First-principles data

Calculations on FeNi4Rh4 intermetallic [I4/mmm, tetragonal] with r2SCAN yield a formation energy of -0.01 eV per atom.